First-principles data

Compound; Space group; Case; Theory; Result
AgYSn2; P4/mmm; -; HSE06; density of states within about 0.2 eV of the Fermi level 0.329 states/eV per atom
Ca₄Au; Pm3̄m; -; HISS; density of states within about 0.2 eV of the Fermi level 0.873 states/eV per atom
ordered Zr₀.₅Ti₀.₅Si; Pmn2₁; -; HISS; density of states within about 0.2 eV of the Fermi level 0.187 states/eV per atom
La₂Ga₃Ge; Pmm2; -; r²SCAN; "density of states within about 0.2 eV of the Fermi level 0.355 states/eV per atom; Drude plasma energy (mean over directions) 3.523 eV; resistivity times mean free path, ρλ (mean over directions) 22.10 10⁻¹⁶ Ω m²"
PtAuGa; P6₃/mmc; -; PBEsol; density of states within about 0.2 eV of the Fermi level 0.336 states/eV per atom
Nb₂AlC; R3̄m; ε_biax = +3% in the (0001) plane, all other strains zero; HSE06; "density of states within about 0.2 eV of the Fermi level 0.405 states/eV per atom; mean Fermi velocity 5.329 10⁵ m/s; energy relative to the unstrained cell 31.50 meV/atom; mean in-plane stress, positive in tension 10.75 GPa"
YRh₂GeAs; I4mm; -; SG4; density of states within about 0.2 eV of the Fermi level 0.550 states/eV per atom
Ti₂N₂Se; P3̄m1; -; AM05; density of states within about 0.2 eV of the Fermi level 0.173 states/eV per atom
B₂NSb; R3m; -; PBEsol; density of states within about 0.2 eV of the Fermi level 0.149 states/eV per atom
MgYCuGa; F4̄3m; -; HSE06; "density of states within about 0.2 eV of the Fermi level 0.293 states/eV per atom; mean Fermi velocity 8.598 10⁵ m/s"
W₈Hg; I4/mmm; -; HISS; density of states within about 0.2 eV of the Fermi level 0.499 states/eV per atom
Rh2NiZn4; I4/mmm; -; HSE06; density of states within about 0.2 eV of the Fermi level 0.130 states/eV per atom
LiCu3; Pm-3m; +1.2% shear strain between [110] and [001]; vdW-DF2; "density of states within about 0.2 eV of the Fermi level 0.361 states/eV per atom; energy relative to the unstrained cell 0.263 meV/atom; shear stress 0.500 GPa"
Ta₂WV; P4/mmm; -; PBEsol; "density of states within about 0.2 eV of the Fermi level 1.209 states/eV per atom; mean Fermi velocity 4.863 10⁵ m/s; shear modulus (Hill average) 64.48 GPa; Young's modulus (Hill average) 176.7 GPa; elastic constant C11 335.6 GPa; elastic constant C12 175.8 GPa"
L12 PtPd₃; -; -; SCAN; density of states within about 0.2 eV of the Fermi level 1.732 states/eV per atom
SrIrCuZn; R3m; -0.5% [11̄00] uniaxial strain; HSE06; "density of states within about 0.2 eV of the Fermi level 0.346 states/eV per atom; mean Fermi velocity 6.105 10⁵ m/s; energy relative to the unstrained cell 0.231 meV/atom; uniaxial stress, positive in tension -0.611 GPa"
MoRu; Pmma; -; HSEsol; "density of states within about 0.2 eV of the Fermi level 0.838 states/eV per atom; mean Fermi velocity 4.355 10⁵ m/s"
BaGeO; R3̄m; -; r²SCAN; density of states within about 0.2 eV of the Fermi level 0.413 states/eV per atom
Hf₂CrMn₃; R3̄m; -0.75% [11̄00] uniaxial strain; PBEsol; "density of states within about 0.2 eV of the Fermi level 0.986 states/eV per atom; spin polarisation near the Fermi level 34.47 %; largest spin moment on one atom 0.881 μB; energy relative to the unstrained cell 0.426 meV/atom; uniaxial stress, positive in tension -1.325 GPa"
Au₃Sn₄; C2/m; -; PBEsol; "density of states within about 0.2 eV of the Fermi level 0.377 states/eV per atom; shear modulus (Hill average) 15.97 GPa; Young's modulus (Hill average) 45.05 GPa; Poisson's ratio (Hill average) 0.410; longitudinal speed of sound in a polycrystal 3.128 km/s; transverse speed of sound in a polycrystal 1.219 km/s"
BaCrNiAs₂; I4̄m2; 16 GPa; optPBE-vdW; "density of states within about 0.2 eV of the Fermi level 0.504 states/eV per atom; spin polarisation near the Fermi level 26.30 %; largest spin moment on one atom 1.945 μB"
Ca₂PdZn₃; R3̄m; -; r²SCAN+SOC; density of states within about 0.2 eV of the Fermi level 0.553 states/eV per atom
Ba₂MgAu; Amm2; -; OFR2; "density of states within about 0.2 eV of the Fermi level 0.754 states/eV per atom; mean Fermi velocity 3.438 10⁵ m/s"
Ir₃Ni₃Ge₂Si; P6̄2m; -; SG4; density of states within about 0.2 eV of the Fermi level 0.561 states/eV per atom
ordered In₀.₂₅Ga₀.₇₅As₀.₂₅Sb₀.₇₅; Cm; 3 GPa; PBEsol; density of states within about 0.2 eV of the Fermi level 0.372 states/eV per atom
TiW; Cmmm; -; MS-B86bl; "density of states within about 0.2 eV of the Fermi level 1.342 states/eV per atom; mean Fermi velocity 4.176 10⁵ m/s"
RuPtAgAl₃; Amm2; constrained to the RuPtCuAl₃ lattice; PBEsol; "density of states within about 0.2 eV of the Fermi level 0.460 states/eV per atom; Drude plasma energy (mean over directions) 4.388 eV; resistivity times mean free path, ρλ (mean over directions) 12.25 10⁻¹⁶ Ω m²"
MgNiZn; Imma; constrained to the MgIrZn lattice; r²SCAN; "density of states within about 0.2 eV of the Fermi level 0.418 states/eV per atom; Drude plasma energy (mean over directions) 5.072 eV; resistivity times mean free path, ρλ (mean over directions) 12.49 10⁻¹⁶ Ω m²"
Ti₂TaMoSi₄; Pmm2; -; WC; density of states within about 0.2 eV of the Fermi level 0.504 states/eV per atom
ScZr₃; P6̄m2; -; HISS+SOC; "density of states within about 0.2 eV of the Fermi level 0.690 states/eV per atom; mean Fermi velocity 3.472 10⁵ m/s"
Ti2V3Ni; R-3m; -; PBEsol; density of states within about 0.2 eV of the Fermi level 0.935 states/eV per atom
AgGeSeS₂; C2/m; -; LDA; density of states within about 0.2 eV of the Fermi level 0.580 states/eV per atom